adsorbed cobalt cluster of 5 atoms on clean monoclinic HfO$_{2}$(-111), unreacted adsorbed state / PBEsol (remark: the same calculation in r2SCAN+rVV10 missed its lab check; the flat form isn't level) / energy of the heaped or upright form less the flat-lying form -0.08 eV
MIM capacitor stack with an amorphous ZrO$_{2}$ dielectric and Pt(111) electrodes / PBEsol (remark: one small model of the interface) / number of electrons gained by the electrode per unit interface area from Bader analysis 0.69 per nm²
bare W(100), one impact of a neutral 25 eV He atom, incident along the normal, on a line that passes 0.53 Å from W at the top and 1.73 Å from W 1.5 Å below the top, slab at 0 K / r2SCAN molecular dynamics (remark: one trajectory, not a mean) / kinetic energy of the remaining atoms at the end of the simulation (93 fs) 0.47 eV / ΔPE at the last time step (93 fs) 0.78 eV / energy lost to the surrounding solid (modeled as damping) by the end of the simulation at 93 fs 0.02 eV
the intermediate in the aqueous cleavage of the Si-O bond of Si(OSiH3)(CH3)2-OSiH3 (a cluster model of a low-k organosilicate) by OH⁻, 3 further explicit waters, etchant at 1 mol/L, associative path; at this point: adduct / B3LYP-D4/C-PCM / Si-O bond distance (bond to the leaving group) 1.833 Å
amorphous SiO2 with 4.1 OH per nm², carrying the product of O-H* + MoO2Br2 → O-MoO2Br* + HBr, reaction MoO2Br* + H2 → MoHO2* + HBr, 1.45 nm² cell, gas at 10 Pa / transition-state theory on r2SCAN+rVV10 (remark: not checked against measurements; no saddle was found; one patch of a glass that a learned potential made; the reference surface relaxed to a lower form; the slab has a lower form) / log10 of the net rate per site in s⁻¹ at 150 °C, for this reaction in the absence of competing ones -11.8 / log10 of the net rate per site in s⁻¹ at 250 °C, for this reaction in the absence of competing ones -8.6 / log10 of the net rate per site in s⁻¹ at 350 °C, for this reaction in the absence of competing ones -6.5 / log10 of the net rate per site in s⁻¹ at 450 °C, for this reaction in the absence of competing ones -5.1
180° polarization domain wall on the (010) plane of orthorhombic Hf$_{0.5}$Zr$_{0.5}$O$_{2}$ (space group No. 29, Pca2_1), with the tetragonal pattern reversed and the polar layers in register, which is locally Pbca, cations ordered in planes that alternate along c, at -1% biaxial strain across the polar axis / r2SCAN+rVV10 (remark: not checked against measurements) / domain wall energy density -50.1 mJ/m² / domain-wall migration barrier for a one-step move of the whole wall, oxygen crossing the cation plane 198.3 mJ/m² / polarization step across the DW, with oxygen crossing the cation plane 132.9 μC/cm2 / dilation across the domain wall -3 pm
binding of the NO$_{3}$⁻ anion to [Pt(H$_{2}$O)$_{4}$]²⁺ yielding [Pt(NO$_{3}$)(H$_{2}$O)$_{3}$]⁺ + H$_{2}$O in water, ligand, in any protonation state: nitrate / ωB97M-V/SMD//B3LYP-D4 with 12 explicit outer waters plus a DLPNO-CCSD(T) correction found without them (remark: the same calculation in ωB97M-V/SMD missed its lab check; the method's mean absolute error on like measurements is 2.3 log units) / lg K for complex formation at 25 °C 1.8
gaseous HCOF, name: formyl fluoride / ωB97M-V//ωB97X-D3(BJ) (remark: not checked against measurements; the ion is at best metastable) / adiabatic electron affinity -0.61 eV / vertical detachment energy (VDE) of the anion 0.74 eV
the third intermediate in the aqueous cleavage of the Si-O bond of SiF3-OSiH3 (a cluster model of SiO2) by water (helped by H2PO4⁻), 3 further explicit waters, etchant at 1 mol/L, associative path; at this point: adduct / ωB97M-V/SMD//B3LYP-D4 / Wiberg bond index (WBI) for the Si-O bond to the departing group 0.40 / partial charge on the central Si from IAO population analysis 2.02 e / IAO atomic charge on the departing O atom -0.87 e
perovskite SrTiO3 with 1 Mg for Sr in 8 formula units, stress-free, space group Amm2, pseudocubic axes a ≤ b ≤ c / LDA (remark: not checked against measurements; the cell is polar, so this may be a frozen ferroelectric's response; omits the quantum motion that keeps real SrTiO3 non-polar; includes local shifts around the defects) / formal-charge ionic polarization 26.9 μC/cm2
cubic Ir (Fm-3m), suspended (111)-oriented film, 3.11 nm in thickness,, slab of 14 atomic layers, ordered O adlayer (7.8 atoms/nm²) on the top surface, 300 K, transport along [10-1] / r2SCAN (remark: not checked against measurements) / ballistic conductance per unit width for a Fermi level shift of -0.2 eV 57.1 G₀/nm / ballistic conductance per unit width for a Fermi level shift of -0.1 eV 57.0 G₀/nm / ballistic conductance per unit width for a Fermi level shift of +0.1 eV 56.7 G₀/nm / ballistic conductance per unit width for a Fermi level shift of +0.2 eV 55.7 G₀/nm
t-phase (P42/nmc) Hf$_{0.5}$Zr$_{0.5}$O$_{2}$ with Si dopants on 3.12% of cation sites and non-charge-compensating vacancies on 3.12% of O sites, zero pressure, one Zr$_{16}$Hf$_{15}$SiO$_{62}$ SQS / PBEsol (remark: not checked against measurements) / mean optical dielectric constant 5.89
diamond cubic Si, substitutional B impurity adjacent to a C interstitial, charge 0, spin 1/2, about C2v symmetry, nucleus: Si with 4 Si at 2.35 to 2.36 Å, 5.41 Å from the atom with the most spin, mean of 4 alike / r2SCAN on HSE06 geometries / integrated spin magnetization in the atom's Voronoi volume 0.010 electrons
an O vacancy holding one H in amorphous In-Ga-Zn oxide (In:Ga:Zn = 4:2:3), charge -1, with H bonded to In at 1.83 Å, In at 2.09 Å, and 2.43 Å from the nearest O / r2SCAN (remark: a learned potential made the glass; this method's wavenumbers just missed their lab check) / maximum harmonic vibrational wavenumber of H 1435 cm-1 / H Bader charge -0.46 e
aqueous reaction HF + H16O2Si10 (SMILES O[Si]1(O)[SiH]2[SiH2][SiH]3[SiH2][SiH]([SiH2]2)[SiH2][SiH]1[SiH2]3) → H17FO2Si10 (SMILES O[Si](O)(F)[SiH]1[SiH2][SiH]2[SiH2][SiH2][SiH2][SiH]([SiH2]2)[SiH2]1), solutes in molecular (undissociated) form, 1 M in pure water, implicit solvation only / ωB97M-V/C-PCM//B3LYP-D4 (remark: checked against only a few measurements) / reaction free energy at 25 °C -108.2 kJ/mol
the gas-phase dissociation PH(NH2) → P(NH2) + H / CCSD(T)//ωB97X-D3(BJ) (remark: not checked against measurements; a structure keeps a stray imaginary mode; a ground state's spin is unsure) / energy required to break the bond at T = 0 K 3.22 eV